Calculated properties

Formula	Symmetry	System	Functional	Remark	Result
silicon	Fd-3m, No. 227	(310) surface, 18.1 Å thick slab, stepped cut, 10.18 × 10.18 Å surface cell, γ = 115°	r²SCAN	may be a surface state	depth of the highest filled level below the vacuum level (the lower of its 2 distinct values) 4.72 eV; depth of the highest filled level below the vacuum level (the higher of its 2 distinct values) 4.94 eV
Fd-3m Ge with [O_Ge] = 1.4×10²¹ cm⁻³ (3.12% of lattice sites)	-	periodic array of neutral dopants, at the undoped r2SCAN lattice, lowest competing form, site symmetry 3m	r²SCAN	not checked against measurements	energy relative to the preferred form with site symmetry mm2 0.18 eV; mean nearest-neighbor distance of O 2.298 Å; shortest nearest-neighbor distance of O 2.049 Å; longest nearest-neighbor distance of O 3.047 Å; displacement of O from the lattice site 0.79 Å
gaseous GeH2(OMe)2	-	name: dimethoxygermane	binary-encounter-Bethe (BEB) theory on G0W0 levels//ωB97X-D3(BJ)	not checked against measurements	total electron-impact ionization cross section at 12 eV 0.266 Å²; total electron-impact ionization cross section at 15 eV 1.41 Å²; total electron-impact ionization cross section at 20 eV 4.30 Å²; total electron-impact ionization cross section at 30 eV 8.72 Å²; total electron-impact ionization cross section at 50 eV 12.5 Å²; total electron-impact ionization cross section at 70 eV 13.4 Å²
outward migration of hydrogen at Mo(100)	-	1.3 H nm⁻², initial state: lowest-energy site 2.15–4.3 Å deep, final state: lowest-energy site ≤ 2.15 Å deep	RPBE on rescaled rev-vdW-DF2 geometries	the same calculation in rev-vdW-DF2 missed its lab check	overall barrier (without zero-point energy) 0.36 eV
gaseous TeH	-	name: tellurium monohydride	binary-encounter-Bethe (BEB) theory on G0W0 levels//ωB97X-D3(BJ)	not checked against measurements	electron-impact ionization rate coefficient (Maxwellian electrons, kT = 2 eV) 5.4e-16 m³/s; electron-impact ionization rate coefficient (Maxwellian electrons, kT = 3 eV) 3.3e-15 m³/s; electron-impact ionization rate coefficient (Maxwellian electrons, kT = 5 eV) 1.6e-14 m³/s; electron-impact ionization rate coefficient (Maxwellian electrons, kT = 10 eV) 6.2e-14 m³/s
octafluorocyclobutane adsorbed on bare β-Si3N4(0001)	-	coverage 0.67 per nm², intact	rev-vdW-DF2//r2SCAN+rVV10	not checked against measurements; the surface is metastable, as it has a lower form; at best metastable, as a reacted form is lower in r2SCAN+rVV10	adsorption energy (negative if bound) -0.43 eV
monoclinic HfO2	P21/c	Mg on Hf's site next to N on O's site, charge 0, spin 1/2, on the O site with 3 Hf at a mean 2.08 Å, about C1 symmetry, nucleus: O with 3 Hf at 2.14 to 2.18 Å and 1 Mg at 2.29 Å, 2.67 Å from the atom with the most spin	r2SCAN on HSE06 geometries	-	net spin on the atom (in its Voronoi cell) 0.021 electrons
O vacancy with two H inside, in amorphous InZnO (cation ratio In:Zn = 1:1)	-	-	HSE	a learned potential made the glass; not checked against measurements	standard deviation over sites of the reaction energy per H of filling the vacancy from H2 gas (charge 0 when empty and 0 when filled, Fermi level at the conduction band minimum) 0.17 eV
reaction Ti(N(CH3)2)3(Cp)* → Ti(N(CH3)2)3* + (Cp)* on Si-terminated C54-TiSi2(111) precovered with 7.7 CH3 per nm²	-	supercell area of 1.82 nm²	harmonic transition-state theory on RPBE//rev-vdW-DF2	the surface itself rearranges; an adsorbed state may be short-lived; only an estimate, as no saddle converged; may be too fast, as any rise to the separated fragments isn't counted; the reactant is unbound in this method, so this means little	log10 of the forward rate constant in s⁻¹ (200 °C) -11.1; log10 of the forward rate constant in s⁻¹ (300 °C) -6.7; log10 of the forward rate constant in s⁻¹ (400 °C) -3.6
rearranged form of amorphous Al2O3 with F, then modified (O replaced by 2 F: 5.4 per nm²)	-	recoil ejection of AlF from the surface, E_kick = 13.33 eV away from the surface along its normal, on AlF as a whole incl. bridging ligands, single run, 1 Al-O, 3 Al-F and 1 F-Al anchoring bonds, Al 2.14 Å below the topmost atom, 1.11 nm² cell, 0 K, fragment tracked as kicked atoms with attached ligands, dissociated ones removed	r2SCAN molecular dynamics	a learned potential made the glass	kinetic energy of the departing fragment along the normal (at 91.34 fs) 1.29 eV; kinetic energy of the departing fragment along the normal (at 117.52 fs) 0.50 eV; kinetic energy of the departing fragment along the normal (at 278.93 fs) 0.69 eV
Σ3 (112)[1-10] symmetric tilt grain-boundary diffusion of interstitial O in CsCl-type IrAl	-	-	r²SCAN	not checked against measurements	segregation energy from the same defect in bulk IrAl (negative if bound) -1.87 eV
amorphous InGaZnO4 (a-InGaZnO4)	-	H atom (neighbours Zn at 1.62 Å (which has 4 O), Zn at 1.70 Å (2 O); nearest O at 2.63 and 2.67 Å) at an O vacancy with one H 2.1 Å away (charge -1; as H on metal; the missing O was bonded to 1 Ga and 2 Zn; the metals nearest to the vacant site are Zn at 1.4 Å, Ga at 1.6 Å, Zn at 2.8 Å, Zn at 3.4 Å and Zn at 3.6 Å)	HSE06 on r2SCAN geometries	such values missed their lab check, which had only other elements; a learned potential made the glass; metals trap two of the electrons, and in HSE06 such forms are almost never as stable as charge +1	quadrupole coupling C_Q of ²H 0.081 MHz; field-gradient asymmetry η 0.21
Mo diffusion along the fcc-Rh (001) Σ5 twist grain boundary	-	-	RPBE	the same calculation in r2SCAN missed its lab check	activation energy including any defect formation (along [310]) 2.02 eV; activation energy including any defect formation (along [-130]) 2.06 eV; activation energy in the easiest direction minus the bulk's -1.67 eV; activation energy in the easiest direction minus the bulk's, plus the segregation energy -1.81 eV
(111) face of bare platinum	-	ordered monolayer of the sulfonic acid C8H18O3S (R-SO3H → RSO3* + ½ H2, R = octyl), 3.75 molecules/nm², 1 per cell	r2SCAN+rVV10 on rev-vdW-DF2 geometries	not checked against measurements	reaction energy per molecule (from the uncoated surface and the gas, negative if favourable) -1.24 eV; work function of the uncoated surface 5.84 eV
3C-SiC	F-43m	B on C's site next to B on Si's site, 3C polytype, charge +1, spin 1/2, about Cs symmetry, nucleus: B with 3 Si at 1.93 to 1.99 Å, part of the defect and with the most spin	PBEsol on HSE06 geometries	probably depends on the cell's size	isotropic ¹¹B hyperfine coupling a 5.95 MHz; axial ¹¹B hyperfine coupling b (A∥ = a + 2b) 13.8 MHz; quadrupole coupling eQVzz/h of ¹¹B 4.77 MHz; net spin on the atom (in its Voronoi cell) 0.187 electrons
gas-phase protolysis NbCp(CO)4 + HCOOH → Nb(HCOO)(CO)4 + CpH	-	-	r2SCAN-D4//ωB97X-D3(BJ)	the same calculation in ωB97M-V missed its lab check on transition metals' reaction enthalpies	reaction enthalpy at 298 K 80.3 kJ/mol